Simulation summary

formula & theory & calculated E$_g$(bottom layer) [eV] & calculated E$_g$(top layer) [eV] \\
\hline
monolayer Mo$_{0.5}$W$_{0.5}$Se$_2$ stacked on monolayer antimonene & HSE06 with r2SCAN's spin-orbit shift & 1.47 & 1.76 \\
monolayer WTeSe stacked on monolayer PtSe$_2$ & HSE06 with r2SCAN's spin-orbit shift & 1.74 & 1.49 \\